Calculated properties

When Hf substituting for Fe in Ru2FeAl (R-3m) (1 in 8) is calculated with r²SCAN, the near-Fermi-level density of states (DOS, window half-width ≈ 0.4 eV) is 0.540 states/eV per atom, the near-EF spin polarization is 3.89 %, the total spin magnetic moment of the cell is 3.464 μB and the maximum atom-resolved spin moment is 3.044 μB.